Simulation summary

When a silver substitutional (AgTa) in tantalum (Ta) [P4_2/mnm] (the lowest of the inequivalent sites) is calculated with r2SCAN, the Bader charge on Ag is -1.25 e, the atomic magnetic moment of silver is 0 μ_B, the relaxation volume ΔV_rel is -2.9 Å^3 and the nearest Ag–Ta separation is 2.71 angstrom.